* an extra Zn atom in amorphous Na2Si2O5, charge +1, Fermi level at mid-gap, mean over cells' lowest sites: HSE06 on r2SCAN geometries (remark: not checked against measurements; a learned potential made the glass) solution energy (against a free Zn atom) -0.45 eV
* N1 V1 in P-6m2, dissolved Pd, rich limits from the elemental reference phases or the onset of spontaneous vacancy formation, neglecting secondary compound phases: optB86b-vdW on r2SCAN geometries (remark: the same calculation in r2SCAN missed its lab check; this route is in doubt) equilibrium activation energy of diffusion by V vacancies, from its most stable site (V-rich) 7.03 eV, equilibrium activation energy of diffusion by N vacancies, from its most stable site (V-rich) 5.02 eV, equilibrium activation energy of diffusion by V vacancies, from its most stable site (N-rich) 4.30 eV, equilibrium activation energy of diffusion by N vacancies, from its most stable site (N-rich) 13.22 eV
* α-cristobalite SiO2(101) slab bearing 4.9 single silanols (≡Si-OH) per square nanometer of surface, band of the bend of OH bonded to Si (mixed with the Si-O stretch of OH bonded to Si; motion of the slab's own bonds; one mode per cell) at the reacting site before the step O-H* + SiH2I2 → O-SiH2I* + HI, in-plane cell area of 1.6 nm²: DFT-PBEsol (remark: such values missed their lab check in r2SCAN+rVV10) harmonic wavenumber 991 cm-1
* a-InGaZnO (In:Ga:Zn = 10:1:1), O atom (neighbours Ga at 1.84 Å (which has 4 O), Zn at 2.07 Å (5 O), In at 2.14 Å (5 O)), defect-free, melt-quenched sample 5, broadened by 1 eV, energy scale aligned to the experimental peak of ZnO: LAK with a full core hole on r2SCAN geometries (remark: such values missed their lab check; a learned potential made the glass) onset of the O K-edge absorption (where the cross-section reaches 0.25 Mb) 531.76 eV, centroid of the O K-edge absorption (over 528 to 548 eV) 538.38 eV, peak energy of the O K-edge absorption (1st of 3 peaks) 534.6 eV, peak energy of the O K-edge absorption (2nd of 3 peaks) 537.1 eV, peak energy of the O K-edge absorption (3rd of 3 peaks) 544.7 eV
* Ni2Al3 in P-3m1, interstitial Ti next to a vacancy of Ni, in a hole beside the vacant site: RPBE + defect scattering theory (remark: not checked against measurements) residual resistivity in the dilute limit (averaged over directions) 35.1 μΩ cm per at.%
* the gas-phase ligand exchange GeH(CH2CH3)3 + Zn(C2H5)2 → Ge(CH2CH3)4 + ZnH(C2H5): transition-state theory with Eckart tunneling on r2SCAN-D4//ωB97X-D3(BJ) (remark: not checked against measurements) log10 of the rate constant in cm³ molecule⁻¹ s⁻¹ (100 °C, high-pressure limit) -33.8, log10 of the rate constant in cm³ molecule⁻¹ s⁻¹ (200 °C, high-pressure limit) -30.1, log10 of the rate constant in cm³ molecule⁻¹ s⁻¹ (300 °C, high-pressure limit) -27.6, log10 of the rate constant in cm³ molecule⁻¹ s⁻¹ (400 °C, high-pressure limit) -25.9
* amorphous Ga-Zn oxide (Ga:Zn = 5:1), O atom (bonded to 3 Ga; 2.87 Å from the defect) at an O vacancy (charge +2; the missing O was bonded to 2 Ga and 1 Zn; nearest metals Ga at 2.0 Å, Ga at 2.1 Å, Zn at 2.5 Å, Ga at 3.6 Å and Zn at 3.7 Å): DFT-r2SCAN (remark: such values missed their lab check; a learned potential made the glass) quadrupole coupling C_Q of ¹⁷O 4.67 MHz, field-gradient asymmetry η 0.63
* amorphous In-Zn oxide (In:Zn = 1:5), O atom (neighbours Zn at 1.93 Å (which has 4 O), Zn at 1.97 Å (4 O), In at 2.08 Å (5 O)), defect-free, quenched sample 1, 1 eV broadening, energy scale calibrated to ZnO's measured peak: LAK with a full core hole on r2SCAN geometries (remark: such values missed their lab check; a learned potential made the glass) onset of the O K-edge absorption (where the cross-section reaches 0.25 Mb) 531.15 eV, centroid of the O K-edge absorption (over 528 to 548 eV) 538.34 eV, peak energy of the O K-edge absorption (1st of 3 peaks) 534.5 eV, peak energy of the O K-edge absorption (2nd of 3 peaks) 539.6 eV, peak energy of the O K-edge absorption (3rd of 3 peaks) 547.2 eV
* water-mediated, AcOH-assisted scission of the Si–N bond in Si(NH2)3–N(SiH3)2 (silicon nitride cluster model) in aqueous solution, 3 additional explicit water molecules, 1 M etchant, associative mechanism: PBE0-D3(BJ)/SMD//B3LYP-D4 (remark: this method missed its lab check; probably overstates the barrier, as another protonated group would leave first; ωB97M-V's Si-N barriers are far below those from measured etch rates) Gibbs energy barrier at 25 °C (largest rise from the reactants or any minimum reached first, even off the path) 60.9 kJ/mol, log10 of the Eyring rate per bond in s⁻¹ (25 °C, 1 mol/L of etchant) 2.1
* H-covered AlN(0001)-2×2 with N adatoms, neutral Sb atom on N's site, 1.00 nm² cell: r2SCAN+rVV10 (remark: includes a rearrangement of the surface; charges from the smooth valence density) Bader charge of the Sb atom (in an adatom's place) -0.99 e, Bader charge of the Sb atom (in the second atomic layer) -1.80 e, Bader charge of the Sb atom (in the fourth atomic layer) -2.07 e
* antiferrodistortive SrTiO3, Mo_Ti, charge +1, spin 1/2, about C1 symmetry, nucleus: O with 1 Mo at 1.94 Å, 1 Ti at 2.02 Å and 2 Sr at 2.72 to 2.76 Å, 1.94 Å from the atom with the most spin: PBEsol on HSE06 geometries (remark: some of the distortion may be the host's own) isotropic ¹⁷O hyperfine coupling a 1.63 MHz, axial ¹⁷O hyperfine coupling b (A∥ = a + 2b) -6.39 MHz, quadrupole coupling eQVzz/h of ¹⁷O -1.22 MHz, net spin on the atom (in its Voronoi cell) 0.049 electrons
* splitting of surface-bound Si2Cl6 into adsorbed SiCl2SiCl3 and one chlorine adatom on the silicon-terminated (112) face of tetragonal MoSi2 precovered with 12.1 fluorine atoms per square nanometer, in-plane cell area 1.24 nm²: RPBE//rev-vdW-DF2 (remark: the surface itself rearranges; the layer rearranges into a higher form than its reference, and a lower one may exist; may include a further rebuilding of the surface; the clean surface's value is doubtful; it binds differently on the clean surface) energy of the transition state less that on the clean surface, both relative to the gas 5.21 eV
* reaction 3 Mo(N(CH3)2)4(g) + SiHCl3(g) → Mo3Si(s) + 12 CH3NCH2(g) + 5 H2(g) + 3 HCl(g): optB88-vdW//rev-vdW-DF2 (remark: this method missed its lab check, putting depositions too far uphill) electronic reaction energy 11.39 eV, reaction free energy with each gas at 1 bar (200 °C) -1.80 eV, reaction free energy with each gas at 1 bar (300 °C) -4.12 eV, reaction free energy with each gas at 1 bar (400 °C) -6.46 eV
* amorphous Ga-Zn-O with Ga:Zn = 2:1, O atom (bonded to 2 Ga; 1.63 Å from the defect) at interstitial H (charge -1; as a hydroxyl; nearest metals Zn at 2.3 Å, Ga at 2.4 Å, Ga at 2.5 Å, Zn at 2.6 Å and Ga at 3.3 Å): DFT-r2SCAN (remark: not checked against measurements; a learned potential made the glass; it may ionize in a larger cell; metals trap two of the electrons; without the cell's charged background, about 0.2 eV higher per unit of positive charge; with the core hole its sign may differ) initial-state O 1s binding-energy shift (relative to its element's mean in the defect-free film) -0.60 eV, initial-state O 1s binding-energy shift (relative to the same atom without the defect) 0.06 eV
* a-InGaZnO (In:Ga:Zn = 1:1:4), metal with a share of the trapped electrons at an O vacancy holding one H (charge -1; with two electrons trapped on metals): LAK on r2SCAN geometries (remark: such values missed their lab check; a learned potential made the glass; some sites may ionize in a larger cell; some sites include a lasting rearrangement of the glass; most sites are probably less stable than at charge +1) size of the quadrupole coupling C_Q of ⁷¹Ga (mean over 7 sites where that is Ga) 23.3 MHz, size of the quadrupole coupling C_Q of ⁷¹Ga (lowest of 7 sites where that is Ga) 18.5 MHz, size of the quadrupole coupling C_Q of ⁷¹Ga (highest of 7 sites where that is Ga) 30.9 MHz, scatter (1σ) of the size of the quadrupole coupling C_Q of ⁷¹Ga (over 7 sites where that is Ga) 4.7 MHz
* reaction [V(H2O)6]³⁺ + C4H4O6²⁻ ⇌ [V(C4H4O6)(H2O)4]⁺ + 2 H2O in aqueous solution, ligand, in any protonation state: L-tartrate: PBE0-D3(BJ)/SMD//B3LYP-D4 with 12 explicit outer waters (remark: the same calculation in ωB97M-V/SMD missed its lab check; the method's mean absolute error on like measurements is 3.3 log units) log10 of the binding constant at 25 °C 8.1